DFT results

r²SCAN run on Sr2Mg16In [R3m], (10-11)-oriented surface finished: surface energy = 0.70 J/m²
r2SCAN+rVV10 run on Ba3LaO4 [R-3m], (01-15)-oriented surface finished: surface energy = 0.66 J/m²
r²SCAN run on Gd3YO6 [R-3], (11-23) surface finished: surface energy = 1.29 J/m²
r²SCAN run on TiVGeC [P-3m1], (10-11)-oriented surface finished: surface energy = 2.10 J/m²